{"formula": "SrGaAsO", "sg": "Cmcm", "case": "(010) surface plane", "xc": "r2SCAN+rVV10", "remark": "the crystal distorts in a learned potential", "IE (semilocal DFT) [eV]": 4.84, "semilocal electron affinity χ = E_vac − EC [eV]": 4.21}
{"formula": "monoclinic FeAsO4", "sg": "P21/c", "case": "(011) surface, atoms: as cut", "xc": "r2SCAN+rVV10", "IE (semilocal DFT) [eV]": 6.40, "semilocal electron affinity χ = E_vac − EC [eV]": 4.23}
{"formula": "Sr₂CaTi₃O₉", "sg": "P4/mmm", "case": "(110) surface plane, atoms: as cut, against: water", "xc": "r2SCAN+rVV10", "IE (semilocal DFT) [eV]": 8.11, "semilocal electron affinity χ = E_vac − EC [eV]": 5.83}
{"formula": "CuCd2GaTe4", "sg": "I-4", "case": "(102) surface", "xc": "r2SCAN+rVV10", "IE (semilocal DFT) [eV]": 5.06, "semilocal electron affinity χ = E_vac − EC [eV]": 4.29}